Computed values

At the rev-vdW-DF2 level, CH₃CH(CH₃)NC(CH₃)(O)NCH(CH₃)CH₃ on Co(0001) shows a shortest N-Co distance (adsorbate N, surface Co) of 2.02 Å, a shortest O-Co distance (adsorbate O, surface Co) of 2.02 Å, a max. C-C bond length (adsorbate) of 1.53 Å, a longest C–N bond in the adsorbed species of 1.49 Å and an intramolecular C–O bond length of the adsorbed species of 1.47 Å.